{"compound": "double perovskite Cs2NaInCl6", "method": "r2SCAN+rVV10", "enthalpy of formation [eV/atom]": -2.0}
{"compound": "uranium hafnium carbide UHfC2", "space_group": "P4/mmm, tetragonal", "method": "DFT (r2SCAN)", "enthalpy of formation [eV/atom]": -0.6}